According to r2SCAN meta-GGA, the (130) surface of YTa2N4 [Cmcm] (ending in YN over 2 N) has a tensile surface stress averaged over directions of 2.9 N/m.

At the r2SCAN meta-GGA level, hexagonal MnAs (0001) (terminated by a half layer of Mn over As) shows a tensile surface stress averaged over directions of 0.8 N/m.

At the r2SCAN meta-GGA level, Al2Ti7O15 (001) [C2/m, no. 12] (terminated by a half layer of O over 2 O) shows a tensile surface stress averaged over directions of 0.4 N/m.

At the r2SCAN meta-GGA level, Ba2PtZn3 (010) [Fmmm, no. 69] (terminated by a half layer of BaZn2 over BaPtZn) shows a tensile surface stress averaged over directions of 0.1 N/m.

According to r2SCAN meta-GGA, Y3Ni2In3 (10-10) [P-62m, no. 189] (terminated by a half layer of YIn over In) has a tensile surface stress averaged over directions of 1.0 N/m.

At the r²SCAN+rVV10 level, Nd7S6Cl9 (100) [P2/c, no. 13] (terminated by a half layer of Cl over Cl and Nd) (remark: 4f levels left out) shows a tensile surface stress averaged over directions of 0.1 N/m.

According to r2SCAN meta-GGA, LaAsS3 (010) [Pna21, no. 33] (terminated by S over 2 S) has a tensile surface stress averaged over directions of 0.4 N/m.

According to r2SCAN meta-GGA, the (010) surface of MgAu2F8 [P21/c] (ending in F over AuF2 (out of AuF3), F (out of AuF3) and Mg) has a tensile surface stress averaged over directions of 0.0 N/m.

At the r2SCAN meta-GGA level, HfZr5N6 (010) [C2/m, no. 12] (terminated by Zr2N2 over HfZrN2) shows a tensile surface stress averaged over directions of 1.4 N/m.

According to r2SCAN meta-GGA, the (10-1) surface of Mg2V4O9 [C2/c] (ending in 2 O over O) has a tensile surface stress averaged over directions of 0.1 N/m.

At the r2SCAN meta-GGA level, VAu4 (110) [I4/m, no. 87] (terminated by Au over Au and V) shows a tensile surface stress averaged over directions of 1.8 N/m.

According to r2SCAN meta-GGA, FeGe (31-2) [C2/m, no. 12] (terminated by FeGe2 over 2 Fe) has a tensile surface stress averaged over directions of 2.3 N/m.